Simulation summary

compound  space group  case  functional  remark  result
bixbyite Y2O3  -  oxygen–hydrogen defect pair (O_{i}–H_{i}), charge 0, spin 1/2, about C1 symmetry, nucleus: O with 1 O at 2.23 Å and 4 Y at 2.25 to 2.35 Å, 2.23 Å from the atom with the most spin  r2SCAN on HSE06 geometries  this charge is never the stable one; in a test radical the isotropic part was over 25% off the all-electron value  isotropic ¹⁷O hyperfine constant A_iso -77.5 MHz; electron–nuclear dipolar coupling constant T for ¹⁷O (A∥ = A_iso + 2T) -53.3 MHz
monoclinic HfO2  -  vacancy–strontium defect pair (VO–SrHf), charge +1, spin 1/2, on the O site with 3 Hf at a mean 2.08 Å, about C1 symmetry, nucleus: O with 3 Hf at 2.04 to 2.20 Å, 2.97 Å from the atom with the most spin  DD-PBE0 on HSE06 geometries  this charge is never the stable one  isotropic ¹⁷O hyperfine constant A_iso -2.73 MHz; electron–nuclear dipolar coupling constant T for ¹⁷O (A∥ = A_iso + 2T) -3.44 MHz; ¹⁷O nuclear quadrupole coupling e²Qq/h 1.30 MHz; site spin magnetisation (Voronoi-cell integration) 0.019 electrons
monoclinic ZrO2  P2_1/c, monoclinic  titanium–hafnium defect pair (TiZr–HfZr), charge -2, spin 1, about C1 symmetry, nucleus: O with 2 Zr at 2.11 to 2.23 Å, 1 Hf at 2.15 Å and 1 Ti at 2.25 Å, 2.25 Å from the atom with the most spin  r2SCAN on HSE06 geometries  in a test radical the isotropic part was over 25% off the all-electron value  isotropic ¹⁷O hyperfine constant A_iso -0.42 MHz; electron–nuclear dipolar coupling constant T for ¹⁷O (A∥ = A_iso + 2T) -1.43 MHz
A-La2O3  -  copper at the lanthanum position (CuLa), charge +1, spin 1/2, about C1 symmetry, nucleus: O with 4 La at 2.37 to 2.45 Å, 2.92 Å from the atom with the most spin  HSE  a lower, rearranged state exists  isotropic ¹⁷O hyperfine constant A_iso -3.57 MHz; electron–nuclear dipolar coupling constant T for ¹⁷O (A∥ = A_iso + 2T) -5.10 MHz; ¹⁷O nuclear quadrupole coupling e²Qq/h -0.80 MHz; asymmetry of the EFG tensor 0.28; site spin magnetisation (Voronoi-cell integration) 0.027 electrons; local s-channel spin population (PAW-sphere projection) 0.001 electrons
hafnon (HfSiO4)  -  cobalt at the hafnium position (CoHf), charge 0, spin 5/2, about Cs symmetry, nucleus: O with 1 Si at 1.63 Å, 1 Co at 1.98 Å and 1 Hf at 2.23 Å, 1.98 Å from the atom with the most spin  r2SCAN on HSE06 geometries  in a test radical the isotropic part was over 25% off the all-electron value  isotropic ¹⁷O hyperfine constant A_iso -16.8 MHz; electron–nuclear dipolar coupling constant T for ¹⁷O (A∥ = A_iso + 2T) -2.26 MHz
alpha-Al2O3  -  magnesium–germanium defect pair (MgAl–GeAl), charge -1, spin 1/2, about C3 symmetry, nucleus: O with 4 Al at 1.83 to 2.00 Å, 4.22 Å from the atom with the most spin, mean of 3 alike  r2SCAN on HSE06 geometries  this charge is never the stable one; in a test radical the isotropic part was over 25% off the all-electron value  isotropic ¹⁷O hyperfine constant A_iso -7.16 MHz; electron–nuclear dipolar coupling constant T for ¹⁷O (A∥ = A_iso + 2T) -0.88 MHz
low quartz (SiO2)  -  tin–sulfur defect pair (SnSi–SO), charge +1, spin 1/2, about C1 symmetry, nucleus: O with 1 Si at 1.62 Å and 1 Sn at 1.91 Å, 3.04 Å from the atom with the most spin  DD-PBE0 on HSE06 geometries  -  isotropic ¹⁷O hyperfine constant A_iso -7.79 MHz; electron–nuclear dipolar coupling constant T for ¹⁷O (A∥ = A_iso + 2T) -3.66 MHz; ¹⁷O nuclear quadrupole coupling e²Qq/h -6.05 MHz; site spin magnetisation (Voronoi-cell integration) 0.020 electrons
rutile TiO2  P42/mnm  Al on Ti's site next to F on O's site, charge -1, spin 1/2, about C1 symmetry, nucleus: O with 3 Ti at 1.88 to 2.03 Å, 2.03 Å from the atom with the most spin, mean of 2 alike  DD-PBE0 on HSE06 geometries  -  isotropic ¹⁷O hyperfine constant A_iso 5.25 MHz; electron–nuclear dipolar coupling constant T for ¹⁷O (A∥ = A_iso + 2T) -2.39 MHz; ¹⁷O nuclear quadrupole coupling e²Qq/h 1.22 MHz; site spin magnetisation (Voronoi-cell integration) 0.013 electrons
HfZrO4  Pc  Si on Hf's site next to a vacancy of O, polar orthorhombic phase, Hf and Zr in alternate (001) planes, charge -1, spin 1/2, on the O site with 2 Hf and 1 Zr at a mean 2.11 Å, about C1 symmetry, nucleus: O with 1 Si at 1.73 Å, 1 Hf at 2.09 Å and 1 Zr at 2.28 Å, 1.73 Å from the atom with the most spin  PBEsol on HSE06 geometries  -  isotropic ¹⁷O hyperfine constant A_iso -11.8 MHz; electron–nuclear dipolar coupling constant T for ¹⁷O (A∥ = A_iso + 2T) -4.93 MHz; site spin magnetisation (Voronoi-cell integration) 0.035 electrons
rutile GeO2  -  palladium at the germanium position (PdGe), charge -1, spin 1/2, about C2h symmetry, nucleus: O with 2 Ge at 1.80 Å and 1 Pd at 2.08 Å, 2.08 Å from the atom with the most spin, mean of 2 alike  DD-PBE0 on HSE06 geometries  -  isotropic ¹⁷O hyperfine constant A_iso -140 MHz; electron–nuclear dipolar coupling constant T for ¹⁷O (A∥ = A_iso + 2T) -16.5 MHz; ¹⁷O nuclear quadrupole coupling e²Qq/h 7.60 MHz; site spin magnetisation (Voronoi-cell integration) 0.103 electrons
bixbyite In2O3  -  zinc–magnesium defect pair (ZnIn–MgIn), charge -1, spin 1/2, on the In site with 6 O at a mean 2.18 Å and the In site with 6 O at a mean 2.19 Å, about C1 symmetry, nucleus: O with 2 In at 2.17 to 2.26 Å and 1 Mg at 2.18 Å, with the most spin  PBEsol on HSE06 geometries  this charge is never the stable one  isotropic ¹⁷O hyperfine constant A_iso -25.3 MHz; electron–nuclear dipolar coupling constant T for ¹⁷O (A∥ = A_iso + 2T) -91.1 MHz; ¹⁷O nuclear quadrupole coupling e²Qq/h -8.98 MHz; site spin magnetisation (Voronoi-cell integration) 0.625 electrons
MgO  Fm-3m  F on O's site next to a vacancy of Mg, charge 0, spin 1/2, about C4v symmetry, nucleus: O with 5 Mg at 2.01 to 2.06 Å, 3.06 Å from the atom with the most spin, mean of 4 alike  DD-PBE0 on HSE06 geometries  HSE06, which gave the structure, may spread the hole too far  isotropic ¹⁷O hyperfine constant A_iso -2.76 MHz; electron–nuclear dipolar coupling constant T for ¹⁷O (A∥ = A_iso + 2T) -3.42 MHz; ¹⁷O nuclear quadrupole coupling e²Qq/h 1.06 MHz; site spin magnetisation (Voronoi-cell integration) 0.018 electrons